First-principles data

InGaZnO$_{4}$ quenched into the amorphous state at 270 K ps⁻¹, Zn atom (bonded to 4 O at 1.89 to 2.15 Å), defect-free, quenched sample 6 | r2SCAN (remark: such values missed their lab check; a learned potential made the glass) | ⁶⁷Zn quadrupolar coupling constant C_Q -29.4 MHz | η (EFG) 0.81